First-principles data

Pt-Cu-Al compound PtCuAl (space group F-43m), (110) slab, 8.2 Å thin film / r2SCAN / work function 4.6 eV
niobium sulfide (Nb5S2) (space group I4/mmm), (110) slab, 4.7 Å thin film / PBEsol / work function 4.0 eV
Zr2S3Se, P substituting for S (site 1 of 3) in a sheet, 1 in 18 / r2SCAN / work function 6.6 eV
hafnium ruthenium silicide (Hf2RuSi2) (space group P4/mbm), (100) slab, 15.6 Å thin film / HSE12s / work function 4.2 eV
silver copper antimonide (AgCuSb) (space group I4/mmm), (001) slab, 12.6 Å thin film / BEEF-vdW / work function 4.4 eV
Sr-Hg-In compound SrHg2In2 (space group I4/mmm), (100) slab, 9.1 Å thin film / r2SCAN / work function 3.7 eV
Ba2CaFeO6 (space group Fm-3m), (110) surface, 11.5 Å film / HSE06 (remark: doubtful: this k-mesh is coarse for a metal) / work function 4.9 eV
zirconium cobalt germanide (ZrCoGe) (space group Pnma), (001) slab, 14.3 Å thin film / LDA / work function 3.7 eV
Ni2AgSi, (110) film, about 8 Å thick (on the ordered crystal's own axes) / PBEsol / work function 4.6 eV
tantalum ruthenium arsenide (Ta2Ru5As) (space group Pbam), (100) slab, 13.5 Å thin film / HSE06 / work function 4.2 eV
MnCo2Al, (110) film, about 10 Å thick / PBEsol / work function 4.8 eV
hafnium carbide (Hf2C) (space group Fd-3m), (110) slab, 8.1 Å thin film / HSE06 / work function 3.3 eV
ZrMoSi (space group Pnma), (001) surface, 8.2 Å film / PBEsol / work function 4.2 eV
Ca6IrAg5 (space group Cmmm), (100) surface, 7.6 Å film / HSE06 (remark: doubtful) / work function 2.9 eV
Mg-Y-Sc compound Mg2Y3Sc (space group P4/mmm), (101) slab, 13.9 Å thin film / r2SCAN+SOC (remark: doubtful: the cells may differ in a second way, such as a distortion that only some of them made, so their differences needn't come from the stated change) / work function 3.3 eV
Pd-Ag compound PdAg2 (space group Pnma), (001) slab, 9.1 Å thin film / HISS / work function 4.4 eV
Sb2Te5, neutral vacancy on the antimony sublattice in a sheet, 35 atoms per supercell / r2SCAN / work function 4.3 eV
scandium rhodium arsenide (ScRhAs) (space group P-62m), (10-10) slab, 22.7 Å thin film / HSE03 / work function 3.5 eV
Y3PSe2, (10-10) film, about 14 Å thick ({211} on the underlying cubic axes), with Sc for the outermost Y / r2SCAN / work function 3.6 eV
Mn-Pt-Ni compound MnPt4Ni5 (space group P4/m), (110) slab, 8.4 Å thin film / HSE06 / work function 4.5 eV
BaRu2Ge2 (space group Fddd), (100) surface, 9.5 Å film / r2SCAN+SOC / work function 3.8 eV
La-Ag-Cu compound LaAgCu, thin (110)-oriented layer, with a thickness of about 8 Å, orientation given in the ordered crystal's own axes / PBEsol / work function 2.5 eV
tantalum cobalt aluminum antimonide (Ta2Co2AlSb) (space group I-42d), (110) slab, 8.2 Å thin film / r2SCAN / work function 4.3 eV
Pd-Ni compound Pd5Ni4 (space group Immm), (010) slab, 8.0 Å thin film / PBEsol / work function 4.7 eV